| Formula | System | Theory | Remark | Result |
|---|---|---|---|---|
| Al2O3 on Al0.25Ga0.75N(0001) | O atom (bonded to 3 Al at 1.78 to 1.93 Å; 3.0 Å from the defect's centre; 5.3 Å into the amorphous Al2O3 from the interface at the Ga face (0001) of Al0.25Ga0.75N) at an O vacancy (charge +1; spin moment 1 μB; 4.8 Å into the amorphous Al2O3 from the interface at the Ga face (0001) of Al0.25Ga0.75N) in a stack | PBEsol ΔSCF on HSE06 geometries | atoms' shifts narrowly missed their lab check; one small model of the interface; the glass has partly ordered; the mean of any spin-split line; atoms move off their sites | O 1s CLS vs. mean BE inside defect-free a-Al2O3 0.55 eV |
| overlayer of Al2O3 on (001)-oriented In0.5Ga0.5As terminated by arsenic atoms | O atom (bonded to 4 Al at 1.85 to 1.93 Å; 5.6 Å into the amorphous Al2O3 from the interface) in a stack | PBEsol ΔSCF on HSE06 geometries | atoms' shifts narrowly missed their lab check; one small model of the interface; the alloy is an ordered stand-in | oxygen 1s binding energy minus its average over the interior of the amorphous Al2O3 layer -0.33 eV; O 1s XPS shift (initial-state part, referenced to the average peak position inside the amorphous Al2O3 film) -0.50 eV; final-state contribution to the O 1s core-level shift relative to the mean line inside the amorphous Al2O3 0.17 eV |
| TiN(001)/amorphous HfO2/TiN(001) | added O atom (bonded to 1 Ti at 1.89 Å and 2 Hf at 2.00 to 2.05 Å; 1.7 Å into the amorphous HfO2 from the electrode's outer plane) at interstitial O (1.7 Å into the amorphous HfO2 from the electrode's outer plane) in a stack | LAK ΔSCF on r2SCAN geometries | atoms' shifts narrowly missed their lab check; one small model of the interface; the stack has a lower, rebuilt form; includes a wider rearrangement of the stack; atoms move off their sites; the shift's zero is unsure by a few tenths of an eV | EB(O 1s) − ⟨EB⟩(O 1s in defect-free amorphous HfO2, 3–5.5 Å from the metal) -0.96 eV |
| a-InGaZnO4 (cooling rate 3 K/ps) | O atom (of a hydroxyl; neighbours In at 2.11 Å (which has 6 O), In at 2.14 Å (6 O); H at 0.980 Å; 0.98 Å from the defect) at interstitial H (charge +1; as a hydroxyl; nearest metals In at 2.6 Å, Zn at 2.6 Å, In at 2.6 Å, Ga at 2.7 Å and Zn at 2.9 Å) | LAK ΔSCF on r2SCAN geometries | a learned potential made the glass; includes a lasting rearrangement of the glass; without the cell's charged background, about 0.2 eV higher per unit of positive charge | O 1s BE shift vs. mean O BE of the defect-free film 1.21 eV |